DFT results

crystal, case, functional, remark, log₁₀ of the barrier-crossing rate (s⁻¹ per free site) from the gas phase at 25 °C and 1 Torr, log₁₀ of the barrier-crossing rate (s⁻¹ per free site) from the gas phase at 250 °C and 1 Torr, log₁₀ of the barrier-crossing rate (s⁻¹ per free site) from the gas phase at 600 °C and 1 Torr
"Si(100)-(2×1), with one H on each dimer atom", "etch step (*Si)2(*SiH)CH + HCl(g) → (*Si)(*SiH)CH2 + *SiCl (HCl breaking the C-Si back bond; C in place of the reacting Si atom), 1.18 nm² cell", transition-state theory on RPBE//r2SCAN+rVV10, r2SCAN+rVV10 missed its lab check on barriers, -23.7, -12.3, -6.1